Computed values

compound & space group & system & functional & remark & work function [eV] \\
\hline
CaCu₂Al & - & (112̄0) thin film, about 10 Å thick & HSEsol & - & 3.81 \\
RuIr₂Co₂ & - & (0001) thin film, about 10 Å thick (on the ordered crystal's own axes), with Ag for the outermost Ir & PBEsol & - & 4.70 \\
In3BiTe4 & I4/mmm & (100) surface, 6.2 Å film & PBEsol & doubtful & 4.21 \\
BaCu₄P₂ & C2/m, No. 12 & (110) surface, 7.6 Å film & HSE06 & - & 4.56 \\
HfTa₃Si₂ & Fmm2, No. 42 & (110) surface, 6.6 Å film & PBEsol & - & 4.02 \\
NiBiSe & - & (001) thin film, about 9 Å thick, with In for the outermost Bi & r2SCAN & - & 4.24 \\
YNi2Zn4 & - & (100) film, about 10 Å thick (on the ordered crystal's own axes), with Hg for the outermost Zn & PBEsol & - & 4.44 \\
Mn3Sn2 & - & (10-11) film, about 9 Å thick, with Ga for the outermost Sn & HSE06 & doubtful: the result may owe much to the strain of another method's geometry & 4.40 \\